Computed values

According to rev-vdW-DF2, a 2D form of Sb2 Se1 Te2 (C2/m, no. 12) (1-layer slab) has a hole mass (harmonic mean over directions) of 0.236 m_e.
According to MS0, the MoSi2-type Au2Al (101) surface (15.6 Å thin film) has a work function of 4.84 eV.